Simulation summary

At the MACE-MPA-0+D3(BJ) (machine-learned potential) level, Mg2Cd2ZnS5 (Imm2) shows a heat of formation of -1.0 eV atom⁻¹.

At the DFT-PBEsol level, UPtIn (P-62m) shows a heat of formation of -0.4 eV atom⁻¹.

According to PET-MAD-S 1.6 (machine-learned potential), In3Al2N4As (R3m) has a heat of formation of -0.4 eV atom⁻¹.

According to PET-MAD-S 1.6 (machine-learned potential), RuPdZnGa (F-43m) has a heat of formation of -0.5 eV atom⁻¹.